DFT results

Compound & Case & Functional & Base-10 logarithm of the forward reaction rate constant in s⁻¹ at 200 °C & Base-10 logarithm of the forward reaction rate constant in s⁻¹ at 300 °C & Base-10 logarithm of the forward reaction rate constant in s⁻¹ at 400 °C & log₁₀(k_−1/s⁻¹), reverse step, per site with θ = 1 for each reacting adsorbate, T = 300 °C \\
\hline
bond cleavage in NH3* to yield NH2* and H* on Ir(111) with an acetylacetonate adlayer of 1.9 ligands nm⁻² & 1.61 nm² cell, acac: acetylacetonate & harmonic transition-state theory on RPBE//rev-vdW-DF2 & 1.2 & 3.3 & 4.8 & 5.7 \\